Computed values

Experiment gives TmPt3 (Pm-3m) a = 4.042 Å (ordered Cu3Au type). Within rev-vdW-DF2, TmPt3 [Pm-3m] is found to have a cell parameter a of 4.064 Å.